Computed values

antiparallel bilayer of Bi2Se3 midway between AbCaB CbAcB and AbCaB AcBaC stacking, sites lettered from the bottom, anions in capitals by DFT (LDA) (remark: not checked against measurements) -> energy relative to AbCaB CbAcB stacking 34.75 meV per unit cell, interlayer spacing between the facing atomic planes 2.709 Å